How well do first-principles methods describe RbCdI3·H2O (Cc)?

Density: calculated: r2SCAN+rVV10 4.21 g/cm³; DFT (PBEsol) 4.15 g/cm³ | lab: 3.9 g/cm³ (single crystal, measured density)